DFT results

formula & functional & d_min(C–Ir), adsorbate C to surface Ir [Å] & adsorbate F–C bond length [Å] \\
\hline
CF2 on Ir(100) & rev-vdW-DF2 & 2.08 & 1.36 \\